{"compound": "VCu3O6", "space_group": "Cmc21", "method": "r²SCAN", "second-order elastic constant C11 [GPa]": 201, "second-order elastic constant C12 [GPa]": 34.6, "second-order elastic constant C13 [GPa]": 63.0, "second-order elastic constant C22 [GPa]": 60.5, "second-order elastic constant C23 [GPa]": 12.3, "second-order elastic constant C33 [GPa]": 166}
{"compound": "VOF2", "space_group": "P1", "method": "r²SCAN+U", "V/N [Å³ per atom]": 12.5}
{"compound": "Ir4YGe6", "space_group": "I-42m", "method": "r²SCAN", "modulus of rigidity [GPa]": 72.5, "Young's modulus [GPa]": 190, "Poisson's ratio": 0.31, "density [g/cm³]": 11, "K [GPa]": 168, "universal elastic anisotropy index": 0.79}
{"compound": "Na4Ce3YS8", "space_group": "R-3m", "method": "r²SCAN", "total magnetic moment per atom [Bohr magnetons per atom]": 0.19}